First-principles data

| Compound | System | Theory | Remark | Result |
|---|---|---|---|---|
| amorphous In-Ga-Zn oxide (In:Ga:Zn = 2:1:2) | In atom (bonded to 6 O at 2.09 to 2.61 Å), defect-free, quenched sample 3 | LAK on r2SCAN geometries | such values missed their lab check, which had only other elements; a learned potential made the glass | QCC C_Q for In-115 -244 MHz |
| α-cristobalite SiO2(101) with a single-silanol density of 4.9 nm⁻² | band of the O-H stretch of weakly hydrogen-bonded OH bonded to Si (2 modes per cell) at the reacting site before the step O-H* + SiMe2(NMe2)2 → O-SiMe(NMe2)2* + CH4, A_cell = 1.6 nm² | DFT (PBEsol) | not checked against measurements | absolute IR intensity A per cell (E-field perpendicular to the surface) 28 km/mol |
| H-terminated 4H-SiC(000-1) (except at the reaction site) | reaction H(g) + SiH2Cl* → SiH2* + HCl(g) (abstraction by a radical) at a surface C atom, one C neighbour carrying H, 0.98 nm² slab cell | r2SCAN+rVV10 | - | ΔZPE‡ relative to the adsorbed pre-reaction complex 0.01 eV; zero-point energy correction to the transition-state energy relative to the separated reactants 0.03 eV; zero-point correction to the adsorption energy of the unreacted molecule 0.02 eV; ZPE correction to the reaction energy from separated reactants to separated products 0.08 eV |
| ion-pair production in the gas phase (e + CuCl(PH3) → PH3⁺ + CuCl⁻ + e) | - | PBE0-D3(BJ)//ωB97X-D3(BJ) | not checked against measurements | thermodynamic threshold energy at 0 K 10.10 eV |
| Ti_3/O-TiN(111) (full O layer on the next N sites) | lowest in energy among the flat-lying isomers | r2SCAN+rVV10 | its magnetic state differs between methods; an idealized termination | smallest Ti-Ti separation within the cluster 2.79 Å; d_min(O_surf) 2.01 Å; total Hirshfeld spin moment of the cluster 4.5 μB; adhesion energy from a single-point free-cluster reference at the supported geometry (positive if bound) 10.85 eV |
| amorphous InGaZnO4 with a low mass density of 5.24 g cm⁻³ | O atom (bonded to 2 Ga and 1 Zn at 1.84 to 1.95 Å), defect-free quenched configuration #3 | r2SCAN with semicore states | such values missed their lab check; a learned potential made the glass | nuclear quadrupole coupling constant C_Q of ¹⁷O 5.53 MHz |
| first transition state in the aqueous cleavage of the Si-O bond of Si(CH2NH2)(OH)2-OSiH3 (a cluster model of a low-k film or a silane's monolayer) by HF with H3O⁺ | 3 further explicit waters, etchant at 1 mol/L, its parts already together, associative path; at this point: Si-F forms | ωB97M-V/SMD//B3LYP-D4 | - | Wiberg index of the scissile Si–O bond to the leaving group 0.67; partial charge on the central Si from IAO population analysis 1.81 e; IAO atomic charge on the departing O atom -1.02 e; WBI of the forming Si–F bond 0.22 |
| surface reaction Co(CH2CHCH2)(CO)2_ads → Co(CH2CHCH2)(CO)_ads + CO_ads over Co(0001) | - | harmonic transition-state theory on rev-vdW-DF2 | this method missed its lab check on barriers; the saddle has no imaginary mode on a rigid slab | log10 k_fwd (s⁻¹) at 200 °C 10.7; log10 k_fwd (s⁻¹) at 300 °C 11.2; log10 k_fwd (s⁻¹) at 400 °C 11.6; base-10 logarithm of the per-site reverse rate constant in s⁻¹ at 300 °C and unit coverages 10.2 |